compound; space group; system; method; result
Cr2SiB2; Pmmn; no spin; r²SCAN; volume 8.9 Å³/atom
orthorhombic TbScSeS2; Cmcm; -; r²SCAN; "density 5.26 g/cm³; energy above competing phases 40 meV/atom"